pristine Ru(0001), C atom (in CH3; bonded to 3 H, and to 3 Ru of the surface) of the adsorbed product of the step NMe2* → NMe* + CH3* (earlier: NMe2 is adsorbed alone), coverage 0.99 per nm² by PBEsol ΔSCF on r²SCAN+rVV10 geometries (remark: its lab check passed, but had no case like this; the product may have lower forms) → Fermi-referenced C 1s XPS binding energy calibrated to a single measured peak 284.29 eV
dried amorphous SiO2, with strained, exposed Si and 1.4 free OH per nm², C atom (in C5H5; bonded to H and 2 C; one of 4 alike) of reacted MgCp2 (split into C5H5Mg (on O) and C5H5 (on Si)), coverage 0.69 per nm² by r²SCAN ΔSCF on r²SCAN+rVV10 geometries (remark: its lab check passed, but had no case like this; one small patch, and a learned potential made the glass; the surface is metastable, as it has a lower form; other products may be lower) → C 1s XPS binding energy referred to the vacuum level of the surface before adsorption and calibrated to a single measured peak 290.08 eV
clean RuAl(110), C atom (bonded to 3 H and N; one of 2 alike) of intact adsorbed HNMe2, coverage 1.00 per nm² by r²SCAN ΔSCF on r²SCAN+rVV10 geometries (remark: its lab check passed, but had no case like this) → Fermi-referenced C 1s XPS binding energy calibrated to a single measured peak 285.83 eV
clean (-111)-oriented monoclinic HfO2 surface, C atom (in C9H24HfN3; bonded to 3 H and N; C-N 1.48 Å; one of 2 alike) of the adsorbed product of the step Hf(NEtMe)4 → Hf(NEtMe)3* + NEtMe*, coverage 0.76 per nm² by PBEsol ΔSCF on r²SCAN+rVV10 geometries (remark: its lab check passed, but had no case like this; the product may have lower forms) → C 1s XPS binding energy referred to the vacuum level of the surface before adsorption and calibrated to a single measured peak 290.69 eV
pristine Ir(111), C atom (in CH2; bonded to 2 H, and to 2 Ir of the surface) of the adsorbed product of the step Me* → CH2* + H* (earlier: Me is adsorbed alone), coverage 0.98 per nm² by PBEsol ΔSCF on r²SCAN+rVV10 geometries (remark: the product may have lower forms) → Fermi-referenced C 1s XPS binding energy calibrated to a single measured peak 283.22 eV
hydroxylated α-Al2O3(0001), with 15.3 bridging OH per nm², C atom (in CH3AlCl; bonded to 3 H and Al) of the adsorbed product of the step O-H* + AlMe2Cl → O-AlMeCl* + CH4, coverage 0.73 per nm² by PBEsol ΔSCF on r²SCAN+rVV10 geometries (remark: its lab check passed, but had no case like this; the product may have lower forms) → C 1s XPS binding energy referred to the vacuum level of the surface before adsorption and calibrated to a single measured peak 287.34 eV
pristine Mo(110), C atom (in C2H6N; bonded to 3 H and N; one of 2 alike) of the adsorbed product of the step SiMe3* → SiMe2* + Me* (earlier: SiMe3(NMe2) dissociates at its bond to NMe2), coverage 0.89 per nm² by RPBE ΔSCF on r²SCAN+rVV10 geometries (remark: its lab check passed, but had no case like this; the product may have lower forms) → Fermi-referenced C 1s XPS binding energy calibrated to a single measured peak 285.37 eV
bare AlN(10-10), C atom (in C2H6Al; bonded to 3 H and Al, and to Al of the surface) of reacted AlMe3 (split into C2H6Al (on Al and N) and CH3 (on Al)), coverage 1.08 per nm² by HSE06 ΔSCF on r²SCAN+rVV10 geometries (remark: its lab check passed, but had no case like this; other products may be lower) → C 1s XPS binding energy referred to the vacuum level of the surface before adsorption and calibrated to a single measured peak 288.96 eV